| crystal | symmetry | case | method | result |
|---|---|---|---|---|
| Au2IBr | Cmme | gap: HSE06, wavelength: 589, thickness: 500 | an independent-particle absorption spectrum (r2SCAN+rVV10, shifted to HSE06's gap) | theoretical height of the onset of absorption above the band gap 0.60 eV; spread of the onset of absorption between polarisations 0.35 eV; absorption coefficient at 589 nm 0.00 per μm; limiting solar efficiency of a film 500 nm thick 7.7 %; refractive index at 589 nm 2.73; birefringence at 589 nm 0.066 |
| Al2InNaS4 | P4/mcc | gap: HSE06, wavelength: 589, thickness: 500 | an independent-particle absorption spectrum (r2SCAN, shifted to HSE06's gap) | theoretical height of the onset of absorption above the band gap 0.00 eV; birefringence at 589 nm 1.073 |